1. Na₂LiRh₃O₆(010) [C2/m], slab thickness = 9.4 Å: r²SCAN0 valence band maximum below the vacuum level 4.70 eV
2. Al₂GaP₂As(010) [Imm2], slab thickness = 17.6 Å: GGA-PBEsol conduction band minimum below the vacuum level 4.44 eV
3. YScInN₃ [P3m1]: GGA-PBE (remark: doubtful) direction-averaged hole mass m_h (harmonic mean) 0.432 m_e
4. ordered PbS₀.₅Se₀.₅(112̄0) [P3m1], slab thickness = 10.4 Å: GGA-PBEsol valence band maximum below the vacuum level 4.49 eV
5. Co₄SbAs₃S₄ [R3]: PET-OMat-S+D3(BJ) (machine-learned potential) transverse sound velocity v_t of the polycrystalline aggregate 3.827 km/s, elastic-constant Debye temperature T_D 516.8 K
6. ordered PbS₀.₈Se₀.₂(112̄0) [R3̄m], slab thickness = 4.2 Å: GGA-PBEsol average distance from each atom to its closest neighbor 2.708 Å, film thickness t from the outermost nuclear positions 2.053 Å, shortest interatomic distance d_min 2.691 Å
7. MnFePtNi(112̄0) [R3m], slab thickness = 6.7 Å: GGA-PBEsol (remark: not the ground state) WF 4.48 eV
8. Hf₂V₂CN₃(010) [C2/m], slab thickness = 7.7 Å: LDA (remark: doubtful: it includes the strain energy of another functional's geometry) surface energy 3.23 J m⁻²
9. WSO₆ [R3̄]: PET-MAD-S 1.6 (machine-learned potential) volume per atom 9.9 Å³ per atom
10. Hf₂ZrS₆ [P3̄m1], substitutional As impurity at the S site (site 2 of 3), 1 out of 24: r²SCANh calculated largest spacing between adjacent energy levels near the Fermi level 0.736 eV, calculated ε(lowest unoccupied) − ε(highest occupied) 0.000 eV
11. tungsten: r²SCAN unit-cell parameter a 3.168 Å [expt.: a = 3.16 Å (bcc, pyrolytic deposit)]
12. Mg₂SnSiN₄ [I4̄]: SCAN CBM effective mass 0.26 m_e
13. ordered Sb₂Te₀.₇₅S₂.₂₅, 2D sheet: GGA-PBE (remark: doubtful) conduction band minimum below the vacuum level 4.39 eV
14. GaAl2As3, (010) film, about 12 Å thick ({110} on the underlying cubic axes), with Sb for the outermost As: HSE06@PBE calculated band gap 1.16 eV
15. Pt2Mo-type VNi2 [Immm], (010) surface, 3.6 Å film: r²SCAN (remark: doubtful) WF 4.70 eV
16. WSiC₂(112̄0) [P3m1], slab thickness = 7.8 Å: GGA-PBE density of states within about 0.2 eV of the Fermi energy 0.380 states/eV per atom
17. Al₂PBr, 2D sheet: HSEsol valence band maximum below the vacuum level 5.23 eV
18. HfZrSe₂Te₂ [P3̄m1], neutral Zr-on-Hf antisite defect, periodic cell with 24 atoms: rev-vdW-DF2 density of states within about 0.4 eV of the Fermi energy 0.273 states/eV per atom
19. Ba₄Zn₂BiSb₃ [Cm]: PET-OMAD-S (machine-learned potential) B_0 32 GPa
20. ThTl₃, (111)-oriented film, thickness ≈ 11 Å, Y substituted for the outermost Th: LDA (remark: doubtful) density of states within about 0.2 eV of the Fermi energy 0.719 states/eV per atom
21. ordered Sn₀.₃Ge₀.₃Si₀.₄ [Cm], neutral Si-on-Ge antisite defect (next to 1 Ge and 3 Si), 30-site supercell, all Δμ = 0 relative to the elemental phases: rev-vdW-DF2 (remark: doubtful: it includes the strain energy of another functional's geometry) ΔE_f 0.08 eV
22. Ba₂NbTiO₆ [P4/mmm], substitutional Y impurity at the Ba site, 1 out of 6: SevenNet-l3i5 (machine-learned potential) energy of substitution 0.26 eV
23. Fe3CoNi2 [C2/m]: SevenNet-0 (machine-learned potential) B_0 138 GPa
24. TaNb₂N₃ [P6̄m2], neutral N-site vacancy (next to 6 Nb), in-plane strain: +1.5% biaxial, plane: (0001), cell size: 24 atoms, μ_i = μ_i(pure element): GGA-PBEsol ΔE_f 4.95 eV
25. cooperite (platinum(II) sulfide), (101)-oriented surface, slab thickness = 6.0 Å: GGA-PBEsol calculated band gap 0.00 eV [expt.: PtS (tetragonal, B17, P42/mmc): band gap 0.64 eV (polycrystal, thermal gap, p-type)]
26. Ga₂AlInO₆ [R3]: SevenNet-l3i5 (machine-learned potential) B_0 188 GPa
27. Pb3ZrTi2O9 [Cm], neutral Pb-on-Ti antisite (5-fold site), 30-atom cell: r²SCANh calculated largest spacing between adjacent energy levels near the Fermi level 3.175 eV, calculated ε(lowest unoccupied) − ε(highest occupied) 3.175 eV
28. NaO₃Br(001) [P2₁3], slab thickness = 13.3 Å: r²SCAN surface energy 0.23 J m⁻²
29. Pd₆GeSi₂ [P6̄2m]: PET-OMat-S (machine-learned potential) E_f -0.62 eV per atom
30. CrB-type VB [Cmcm], (001) surface, 5.9 Å film: GGA-PBE surface energy 3.86 J m⁻²
31. Nb₂WMoS₈ [P3m1], substitutional Ta impurity at the Nb site (site 1 of 2), 25% Ta-doped: LDA (remark: doubtful) density of states within about 0.4 eV of the Fermi energy 0.344 states/eV per atom
32. hafnium trisulfide [P2₁/m], substitutional vanadium impurity at the Hf site, +1.5% (001) epitaxial strain, dopant fraction 1/8: PBE+D3(BJ) unit-cell parameter a 5.121 Å, unit cell dimension b 3.626 Å, cell parameter along the c axis 8.757 Å, average bond length at the dopant site (8 nearest neighbors) 2.514 Å, volume change per atom -0.548 %